Simulation summary

MnFe2Ni2 [R-3m], (0001) surface, 8.0 Å film by HSE06 hybrid DFT => net spin moment 2.41 Bohr magnetons per atom